Simulation summary

rev-vdW-DF2//r2SCAN+rVV10 gives the etch step F2(g) → F (on a further Si and a further Si) + F (on the site's own Si), with the surface's Si-Si parted (the first reaction of F2 near the Si-Si back bond of (*Ge)(*Si)SiF2; once the site has reacted with 1 F2; Ge in place of one of the site's Si neighbours) on Si(100)-(2×1), with one F on each dimer atom (1.18 nm² cell) (remark: not checked against measurements) a binding energy of the reactant to the surface (negative if bound) of -0.12 eV and a relative energy of the product (separated reactants = 0) of -5.81 eV.

LAK on r2SCAN geometries gives an O atom (bonded to 1 In, 1 Ga and 1 Zn; 3.69 Å from the defect) at an O vacancy holding two H (charge +2; as one H on metal and a hydroxyl; the missing O was bonded to 3 In and 1 Zn; nearest metals Zn at 1.7 Å, In at 2.2 Å, In at 2.3 Å, In at 2.5 Å and Zn at 3.0 Å) in glassy InGaZnO4 (remark: such values missed their lab check; a learned potential made the glass) a C_Q(¹⁷O) of 5.19 MHz.

rev-vdW-DF2 with HSE06 band edges gives a cobalt dopant on a gallium site in ordered Ga0.125Al0.875N [Cm] (ordered alloy, chemical potentials referenced to the elemental phases) (remark: not checked against measurements) a defect formation enthalpy with the Fermi energy at midgap of 3.04 eV and a q minimizing the formation energy E_f(q) at E_F = E_g/2 above the VBM of -1 e.

r2SCAN predicts that the polar Pca2₁ phase of Hf0.5Zr0.5O2 with 6.25 cat.% Si ((001) film, ε_xx = ε_yy = -3%, single SQS cell (Hf15Zr15Si2O64), lowest unconstrained switching pathway found, 32 f.u. switched) (remark: not checked against measurements) has a polarization switching barrier of 20.1 meV per formula unit.

transition-state theory on rev-vdW-DF2//r2SCAN+rVV10 gives the reaction SiH3(NiPr2) → SiH2(NiPr2)* + H* (SiH3(NiPr2) = (diisopropylamino)silane) at a full inhibitor layer of butanethiol (bound by BuSH → C4H9* + S* + ½ H2; 2.7 per nm²), less one molecule per cell, on bare W(110) (1.48 nm² cell, gas at 10 Pa) (remark: not checked against measurements; assumes that the H is carried off; from a constrained structure, not a true saddle; with estimated vibrations) a log10 of net reaction events per site per second at 150 °C, disregarding competing reactions of 4.3, a log10 of net reaction events per site per second at 250 °C, disregarding competing reactions of 4.3 and a log10 of net reaction events per site per second at 350 °C, disregarding competing reactions of 4.3.

RPBE on r2SCAN+rVV10 geometries gives Ru adatom on a free-standing GaSe monolayer containing a single top-layer Se vacancy (remark: not checked against measurements; the highest hop lies on one face, not in the crossing; assumes that the spin changes freely; leaving the opening costs more) an activation energy for penetration of the sheet from its lowest-energy site of 5.03 eV.

r2SCAN+rVV10 predicts that ZrCl4 on clean hexagonal La2O3(0001) (intact molecule, surface coverage 0.83 nm^-2) has a length of the shortest adsorbate-to-surface Cl-La bond of 3.17 Å, a length of the shortest adsorbate-to-surface Zr-O bond of 1.89 Å and a largest-magnitude change in Zr-Cl bond length on adsorption (signed) of 0.252 Å.

r2SCAN+rVV10 predicts that atomic Cl adsorbed on GaN(0001), with NH2 on three in four of the top Ga atoms and NH3 on the rest (0.95 adsorbates per nm²) (remark: not checked against measurements; the slab has an unscreened polarization field) has an adsorption energy E_ads (negative = exothermic) of -1.33 eV and an adsorption energy relative to ½ Cl2 of -0.02 eV.

ωB97M-V//ωB97X-D3(BJ) predicts that the dissociation of MoSF4 into MoSF3 and F in the gas phase (remark: not checked against measurements) has a dissociation energy at 0 K of 4.29 eV.

ωB97M-V//PBE0-D3(BJ) predicts that the gas-phase reaction MoO2Cl2(SMe2) → MoO2Cl2 + Me2S (remark: this method missed its lab check) has a BDE_298 of 53.5 kJ mol⁻¹, a ΔG (298 K, 1 bar) of 5 kJ mol⁻¹, a ΔG (500 K, 1 bar) of -29 kJ mol⁻¹ and a ΔG (700 K, 1 bar) of -62 kJ mol⁻¹.

transition-state theory on rev-vdW-DF2//r2SCAN+rVV10 gives the reaction CH3* + H* → CH4(g) (recombinative desorption) at two bonded surface atoms (Si-CH3 and Ge-H) on Si(110) surface with all other surface sites capped by H (cell cross-section 1.25 nm² parallel to the surface) (remark: r2SCAN+rVV10 missed its lab check on barriers; a higher saddle may lie on the way) a log₁₀ of the first-order rate constant for barrier crossing at 400 °C, in s⁻¹ of -4.4, a log₁₀ of the first-order rate constant for barrier crossing at 600 °C, in s⁻¹ of -0.4, a log₁₀ of the first-order rate constant for barrier crossing at 800 °C, in s⁻¹ of 2.2 and a log₁₀ of the first-order rate constant for barrier crossing at 1000 °C, in s⁻¹ of 4.0.

r2SCAN+rVV10 predicts that an m-Hf0.5Zr0.5O2 (001) slab in vacuum (P21/c, 6 cation layers) (alternating Hf/Zr layers, coverage of 1 NH3 per 27 Å² surface cell on each side) (remark: not checked against measurements; sensitive to the arrangement of H) has an average bond length d of NH2 with 2 cation neighbors on the higher-vacuum-level side of 2.26 Å, a mean Bader charge on NH2 coordinated to 2 cations on the higher-vacuum-level side of -0.58 e, an avg. O bond length (O CN = 2, higher-E_vac side) of 2.01 Å, an average partial charge (Bader) of O with cation coordination number 2 at the higher-vacuum-level termination of -1.26 e, an avg. O bond length (O CN = 3, higher-E_vac side) of 2.12 Å and an average partial charge (Bader) of O with cation coordination number 3 at the higher-vacuum-level termination of -1.33 e.

PBEsol gives monoclinic (P21/c) HfO2 with Zr on 25% of the cation sites, with the dopants filling adjacent cation planes in turn, normal to the polar phase's c axis (stress-free, Hf24Zr8O64 cell) (remark: not checked against measurements) an energy relative to the polar o-phase (Pca2_1) of -58.4 meV per formula unit.

r2SCAN+SOC + Boltzmann transport with a constant mean free path gives SrPd4B [Pnma] (at the r2SCAN equilibrium geometry, lattice constants ordered b < a < c) (remark: not checked against measurements) a relative resistivity change in a transverse magnetic field (orbital effect, averaged over three axes, B times mean free path of 100 T nm) of 5.2 %, a relative resistivity change in a transverse magnetic field (orbital effect, averaged over three axes, B times mean free path of 1000 T nm) of 120 %, an orbital Δρ/ρ (B ∥ I, three-axis average, Bℓ = 100 T nm) of 1.9 % and an orbital Δρ/ρ (B ∥ I, three-axis average, Bℓ = 1000 T nm) of 27 %.

ωB97M-V//ωB97X-D3(BJ) predicts that gaseous SiH2(NHtBu) (name: (tert-butylamido)dihydridosilicon) has a weight of Si-centered 3p orbitals in the vertical-ionization hole orbital of 53 %, a weight of N-centered 2p orbitals in the vertical-ionization hole orbital of 21 %, a weight of Si-centered 3s orbitals in the vertical-ionization hole orbital of 12 %, a weight of H-centered 1s orbitals in the vertical-ionization hole orbital of 9 % and a root-mean-square radius of the orbital emptied on vertical ionisation of 1.8 Å.

PBEsol predicts that C substituting for Si at the coincidence interface of tetragonal MoSi2(110) with Si-terminated 3C-SiC(111) (one solute per 0.71 nm² of interface, lattice-matched at 4:9 surface cells with a 0.1° twist, mismatch strain of -2% and -2.3% taken up by SiC) (remark: the same calculation in r2SCAN missed its lab check; an idealized interface, with no sites tried inside the SiC; a lower, rearranged form isn't counted; includes a transfer of charge that parted faces wouldn't have) has a Rice-Wang embrittlement energy per solute atom, signed negative for embrittlers and positive for cohesion enhancers, solute ending up on the SiC fracture surface of -0.43 eV.